Calculated properties

NbVZr₂Ti₄As₄ (Amm2, orthorhombic); DFT-r2SCAN; magnetic moment: 0.13 μB per atom
VCd₃ (Pm3̄m, cubic); PBEsol+SOC (remark: not the ground state); magnetic moment: 0.68 μB per atom